low-density amorphous structure of InGaZnO4 at 4.75 grams per cubic centimetre, Zn atom (bonded to 4 O; 3.18 Å from the defect) at interstitial H (charge -1; as a hydroxyl; nearest metals Ga at 2.5 Å, Zn at 2.5 Å, Ga at 2.9 Å, Zn at 2.9 Å and Zn at 3.2 Å); r²SCAN (remark: such values missed their lab check; a learned potential made the glass; metals trap two of the electrons, and in HSE06 such forms are almost never as stable as charge +1; includes a lasting rearrangement of the glass); zinc-67 quadrupolar coupling C_Q 36.3 MHz; quadrupolar asymmetry 0.84
amorphous indium-zinc oxide (1:3 In:Zn), Zn atom (bonded to 4 O; 3.68 Å from the defect) at interstitial H (charge -1; as H on metal; nearest metals Zn at 1.8 Å, Zn at 1.9 Å, In at 2.1 Å, Zn at 2.9 Å and Zn at 3.0 Å); LAK on r²SCAN geometries (remark: such values missed their lab check; a learned potential made the glass; usually not the lowest form at this charge); zinc-67 quadrupolar coupling C_Q 31.2 MHz